First-principles data

Compound	Symmetry	Theory	Remark	Theoretical largest spacing between adjacent energy levels near the Fermi level [eV]	Theoretical E_LUMO − E_HOMO [eV]
BeCl2	C2/c	rev-vdW-DF2	doubtful: it relaxed to a cell whose proportions differ from the given one's by over 8%	6.341	6.341